Calculated properties

Formula; System; Theory; Remark; Bond cleavage energy at 0 K [eV]
the gas-phase dissociation AsH2(NiPr2) → AsH(NiPr2) + H; -; PBE0-D3(BJ)//ωB97X-D3(BJ); not checked against measurements; 2.64
gas-phase dissociation PtHMe(cod) → PtH(cod) + CH3; cod: 1,5-cyclooctadiene; PBE0-D3(BJ)//ωB97X-D3(BJ); not checked against measurements; 3.03
the gas-phase dissociation Y(NH2)(NMe2)2 → Y(NH2)(NMe2) + NMe2; -; ωB97M-V//ωB97X-D3(BJ); not checked against measurements; 3.61
the gas-phase dissociation CoCp(OH2) → Co(OH2) + Cp; -; CCSD(T)//ωB97X-D3(BJ); "not checked against measurements; some of this molecule's thresholds have a large triples correction"; 3.70
gas-phase bond fission of WOCl₄(OH₂) yielding WOCl₃(OH₂) + Cl; -; CCSD(T)//ωB97X-D3(BJ); "not checked against measurements; some of this molecule's thresholds have a large triples correction"; 2.56
gas-phase dissociation Cr(C2Me2)(CO)4 → Cr(C2Me2)(CO)3 + CO; C2Me2: 2-butyne; ωB97M-V//ωB97X-D3(BJ); "not checked against measurements; far from the other functionals; a ground state's spin is unsure"; 1.60
gas-phase dissociation SiF4(NHMe2) → SiF3(NHMe2) + F; -; CCSD(T)//ωB97X-D3(BJ); not checked against measurements; 6.90
the gas-phase dissociation P(NEt2)2(OH) → P(NEt2)(OH) + NEt2; -; ωB97M-V//ωB97X-D3(BJ); not checked against measurements; 3.06
gas-phase dissociation MoCl2(NCMe)2 → MoCl(NCMe)2 + Cl; NCMe: acetonitrile; ωB97M-V//ωB97X-D3(BJ); "not checked against measurements; far from the other functionals"; 3.25
gas-phase dissociation MoF₅(hmds) → MoF₅ + hmds; hmds: bis(trimethylsilyl)amido; ωB97M-V//ωB97X-D3(BJ); not checked against measurements; 2.32
gas-phase dissociation BCl2(dmae) → BCl2 + dmae; dmae: 2-dimethylaminoethoxo; CCSD(T)//ωB97X-D3(BJ); not checked against measurements; 6.51
the gas-phase dissociation SiMe3(iBu) → SiMe2(iBu) + CH3; -; CCSD(T)//ωB97X-D3(BJ); not checked against measurements; 3.90